Computed values

amorphous In-Zn oxide (In:Zn = 1:1), O atom (bonded to 1 In and 3 Zn; to 1 In and 2 Zn without the defect; 3.19 Å from the defect) at interstitial H (charge +1; as a hydroxyl; nearest metals Zn at 2.5 Å, Zn at 2.6 Å, Zn at 2.6 Å, In at 2.6 Å and In at 2.8 Å) | DFT-r2SCAN (remark: such values missed their lab check; a learned potential made the glass; the sign means little, as η is near 1) | C_Q(¹⁷O): -3.66 MHz | asymmetry parameter of the nuclear quadrupole interaction: 1
non-crystalline In–Ga–Zn oxide with [In]:[Ga]:[Zn] = 2:1:3, O atom (bonded to 2 In and 2 Zn at 1.92 to 2.41 Å), pristine structure from quench run 3 | r2SCAN with semicore states (remark: such values missed their lab check; a learned potential made the glass) | C_Q(¹⁷O): -4.08 MHz
amorphous gallium-zinc oxide (1:2 Ga:Zn), O atom (bonded to 4 Zn at 1.92 to 1.99 Å), pristine structure from quench run 7 | LAK on r2SCAN geometries (remark: such values missed their lab check; a learned potential made the glass) | C_Q(¹⁷O): 1.63 MHz
amorphous indium-gallium oxide (1:1 In:Ga), O atom (bonded to 1 In and 2 Ga; 3.60 Å from the defect) at interstitial H (charge -1; as a hydroxyl; nearest metals In at 2.4 Å, Ga at 2.6 Å, In at 2.8 Å, Ga at 3.1 Å and Ga at 3.3 Å) | LAK on r2SCAN geometries (remark: such values missed their lab check; a learned potential made the glass; metals trap two of the electrons, and in HSE06 such forms are almost never as stable as charge +1) | C_Q(¹⁷O): -5.88 MHz